{"compound": "Al3Ti", "space_group": "I4/mmm, No. 139", "system": "free-standing [110] nanowire (d = 0.47 nm), D022, Al4Ti2 per repeat unit (6 atoms), T = 300 K, conduction along the nanowire axis", "method": "RPBE on rescaled r2SCAN geometries", "remark": "not checked against measurements; partly reconstructed from the ideal cut", "G_ball (ΔEF = -0.2 eV) [G₀]": 1.17, "G_ball (ΔEF = -0.1 eV) [G₀]": 0.488, "G_ball (ΔEF = +0.1 eV) [G₀]": 0.827, "G_ball (ΔEF = +0.2 eV) [G₀]": 2.28}
{"compound": "MoP", "space_group": "P-6m2, No. 187", "system": "free-standing [2-1-10] nanowire (d = 1.91 nm), 64 atoms/cell, cell formula Mo32P32, 300 K, I ∥ wire axis", "method": "PBEsol on rescaled r2SCAN geometries", "remark": "not checked against measurements", "ballistic Landauer conductance [G₀]": 15.6, "G_ballistic/A [×10¹⁵ S/m²]": 0.430, "ballistic conductance per unit area relative to bulk": 0.685, "electrical conductivity normalized to the bulk value for the same constant relaxation time": 0.308, "percentage of ballistic conductance carried by majority-spin electrons [%]": 50}
{"compound": "Al3Ir", "space_group": "P63/mmc, No. 194", "system": "free-standing [0001] nanowire (d = 0.98 nm), 38 atoms/cell, cell formula Al28Ir10, 300 K, I ∥ wire axis", "method": "PBEsol on rescaled r2SCAN geometries", "remark": "not checked against measurements; partly reconstructed from the ideal cut; run without spin, though it may be magnetic", "G_ball (ΔEF = -0.2 eV) [G₀]": 4.23, "G_ball (ΔEF = -0.1 eV) [G₀]": 4.50, "G_ball (ΔEF = +0.1 eV) [G₀]": 4.56, "G_ball (ΔEF = +0.2 eV) [G₀]": 4.86}
{"compound": "TaN", "space_group": "Fm-3m, No. 225", "system": "free-standing [100] nanowire (d = 0.74 nm), 18 atoms/cell, cell formula Ta9N9, 300 K, I ∥ wire axis", "method": "r2SCAN", "remark": "not checked against measurements", "G_ball (ΔEF = -0.2 eV) [G₀]": 6.00, "G_ball (ΔEF = -0.1 eV) [G₀]": 6.00, "G_ball (ΔEF = +0.1 eV) [G₀]": 5.97, "G_ball (ΔEF = +0.2 eV) [G₀]": 5.43}
{"compound": "Ni2Al3", "space_group": "P-3m1, No. 164", "system": "free-standing [0001] nanowire (d = 0.42 nm), 5 atoms/cell, cell formula Al3Ni2, 300 K, I ∥ wire axis", "method": "r2SCAN", "remark": "not checked against measurements; magnetic here, unlike the bulk, perhaps spuriously; another spin state competes", "ballistic Landauer conductance [G₀]": 2.47, "G_ballistic/A [×10¹⁵ S/m²]": 1.38, "ballistic conductance per unit area relative to bulk": 3.24, "electrical conductivity normalized to the bulk value for the same constant relaxation time": 2.75, "fraction of the ballistic conductance carried by the more conductive spin channel [%]": 59}
{"compound": "Cu3Al", "space_group": "Pmmn, No. 59", "system": "free-standing [010] nanowire (d = 0.6 nm), a shorter than b, 12 atoms per repeat, as Al3Cu9, 300 K, current along the wire", "method": "r2SCAN", "remark": "not checked against measurements; partly reconstructed from the ideal cut", "ballistic Landauer conductance [G₀]": 4.61, "G_ballistic/A [×10¹⁵ S/m²]": 1.27, "ballistic conductance per unit area relative to bulk": 1.35, "electrical conductivity normalized to the bulk value for the same constant relaxation time": 0.969}
{"compound": "Pd2Al3", "space_group": "P-3m1, No. 164", "system": "free-standing [10-10] nanowire (d = 1.03 nm), 38 atoms/cell, cell formula Al22Pd16, 300 K, I ∥ wire axis", "method": "PBEsol + non-self-consistent spin-orbit coupling on rescaled r2SCAN geometries", "remark": "not checked against measurements", "G_ball (ΔEF = -0.2 eV) [G₀]": 4.24, "G_ball (ΔEF = -0.1 eV) [G₀]": 2.95, "G_ball (ΔEF = +0.1 eV) [G₀]": 3.37, "G_ball (ΔEF = +0.2 eV) [G₀]": 4.15}
{"compound": "Os2Al3", "space_group": "I4/mmm, No. 139", "system": "free-standing [100] nanowire (d = 1.34 nm), 32 atoms/cell, cell formula Al19Os13, 300 K, I ∥ wire axis", "method": "PBEsol on rescaled r2SCAN geometries", "remark": "not checked against measurements; functionals differ widely on its moments; its moments gain little, and may vanish with more k-points", "G_ball (ΔEF = -0.2 eV) [G₀]": 12.3, "G_ball (ΔEF = -0.1 eV) [G₀]": 11.8, "G_ball (ΔEF = +0.1 eV) [G₀]": 11.6, "G_ball (ΔEF = +0.2 eV) [G₀]": 12.9}
{"compound": "Nb3Al", "space_group": "Pm-3n, No. 223", "system": "free-standing [110] nanowire (d = 0.46 nm), 7 atoms/cell, cell formula Al2Nb5, 300 K, I ∥ wire axis", "method": "RPBE on rescaled r2SCAN geometries", "remark": "not checked against measurements", "ballistic Landauer conductance [G₀]": 0.826, "G_ballistic/A [×10¹⁵ S/m²]": 0.376, "ballistic conductance per unit area relative to bulk": 0.381, "electrical conductivity normalized to the bulk value for the same constant relaxation time": 0.324, "percentage of ballistic conductance carried by majority-spin electrons [%]": 59}
{"compound": "Pt2Al3", "space_group": "P-3m1", "system": "free-standing 0.44 nm diameter [10-10] nanowire, 7 atoms per repeat, as Al4Pt3, 300 K, current along the wire", "method": "r2SCAN", "remark": "not checked against measurements; partly reconstructed from the ideal cut", "G_ball (ΔEF = -0.2 eV) [G₀]": 0.996, "G_ball (ΔEF = -0.1 eV) [G₀]": 0.890, "G_ball (ΔEF = +0.1 eV) [G₀]": 0.731, "G_ball (ΔEF = +0.2 eV) [G₀]": 0.995}
{"compound": "Al2Sc", "space_group": "Fd-3m, No. 227", "system": "free-standing [110] nanowire (d = 0.8 nm), 15 atoms/cell, cell formula Al10Sc5, 300 K, I ∥ wire axis", "method": "r2SCAN", "remark": "not checked against measurements; magnetic here, unlike the bulk, perhaps spuriously; very sensitive to the Fermi level", "G_ball (ΔEF = -0.2 eV) [G₀]": 1.81, "G_ball (ΔEF = -0.1 eV) [G₀]": 1.93, "G_ball (ΔEF = +0.1 eV) [G₀]": 2.37, "G_ball (ΔEF = +0.2 eV) [G₀]": 2.68}
{"compound": "Co", "space_group": "Fm-3m, No. 225", "system": "free-standing [110] nanowire (d = 1.27 nm), temperature 300 K, axial current flow, 30 atoms in the 1D unit cell", "method": "RPBE on rescaled PBEsol geometries", "remark": "not checked against measurements", "ballistic Landauer conductance [G₀]": 20.2, "G_ballistic/A [×10¹⁵ S/m²]": 1.17, "ballistic conductance per unit area relative to bulk": 0.733, "electrical conductivity normalized to the bulk value for the same constant relaxation time": 0.788, "percentage of ballistic conductance carried by majority-spin electrons [%]": 43}